Computed values

alpha-La2S3
functional: PBE
ρ: 4.92 g/cm³
E_hull (compound itself excluded from the hull): -52 meV atom⁻¹
atomisation energy per atom: 5.74 eV/atom
measured: density 4.9 g/cm³ (α, pycnometry); La2S3 (phase not stated): cohesive energy 683.6 kcal/mol

GaLiK2As2 (Pmmn)
functional: HSE06
calculated smallest direct gap: 0.83 eV

VHfC (P4/nmm)
functional: r2SCAN
enthalpy of formation: -0.69 eV/atom

Ga4Mn3Si3N10 (P1)
functional: r2SCAN
volume: 11.0 Å³ per atom

Os5WLu2Si2 (P4/mbm)
functional: PBE
enthalpy of formation: -0.37 eV/atom

cubic perovskite MgAgF3
functional: PBE
net magnetization: 0.00 μB per atom

BiCuSeCl2 (Pnma), compare: mixture
functional: PBE
PBE-optimized volume: 24.62 Å³ per atom
formation energy (DFT-PBE): -0.590 eV/atom

EuLi2SiO4 (I-42m)
functional: PBE
energy by which FM order is favored over the best competing order: 2 meV per magnetic atom

ordered Na0.5Li0.5LuO2 (R3m), compare: mixture
functional: BEEF-vdW
BEEF-vdW formation energy: -2.866 eV/atom
Bayesian error estimate for the energy of formation (BEEF-vdW): 0.280 eV/atom
spread in the energy relative to the mixture of competing phases: 10 meV atom⁻¹
proportion of ensemble members predicting it to be more stable than the competing-phase mixture: 0.0 %

N2S5Cl8O4 (P1)
functional: r2SCAN+D4
ρ: 2.16 g/cm³

TbTlP2Se6 (P21)
functional: HSE06+D3
remark: 4f levels left out
calculated band gap E_g: 1.96 eV

(111) L12 Pd3Lu surface
functional: r2SCAN
workfunction: 4.21 eV

V5K4O14 (C2)
functional: r2SCAN
remark: the magnetic order is undecided
largest local moment: 0.61 μ_B
saturation magnetization: 0.03 T

AuLi3S2 (Ibam)
functional: HSE06
calculated smallest direct gap: 2.81 eV

LuNaCs2F6 (Fm-3m)
functional: r2SCAN+rVV10
ρ: 5.45 g/cm³
E_hull (compound itself excluded from the hull): -44 meV atom⁻¹

FeNiSe4 (P21/c), transition: Néel
functional: r2SCAN fit to orders, Monte Carlo
Néel temperature T_N from a fit to the energies of magnetic orderings: 507 K

vacancy-ordered double perovskite HfCs2Br6
functional: an optimally tuned hybrid (PBE-based)
tuned short-range Fock exchange fraction α: 45.2 %
second central moment of the Wannier function used in the tuning procedure: 2.23 Å²

V2Sm2O3S2 (I4/mmm)
functional: r2SCAN
ρ: 6.24 g/cm³

BaLiH3 (Pm-3m)
functional: G0W0 with the Bethe-Salpeter equation (from r2SCAN)
lowest direct exciton energy (G0W0+BSE): 4.45 eV
calculated excitonic binding energy entering the optical bandgap: 0.19 eV

MnCoF4 (P2)
functional: r2SCAN+U
net magnetization: 0.67 μB per atom

Ru3NbC (Pm-3m)
functional: r2SCAN+rVV10
enthalpy of formation: -0.05 eV/atom

Ta3As2Te2 (R-3m), pair: As Te
functional: PET-MAD, in a cluster expansion on structures that the potential relaxed and DFT didn't
remark: or higher
order–disorder temperature T_OD from a cluster expansion (CE) of ML-potential energies: 4000 K
onset temperature of the fully disordered phase (ML-potential cluster expansion): 4000 K

cubic PbCsF3
functional: a fit to the RPA's screening (on r2SCAN's bands)
screening parameter: 1.24 Å⁻¹

TiScC2 (R-3m)
functional: r2SCAN
modulus of rigidity: 122 GPa
elastic modulus: 307 GPa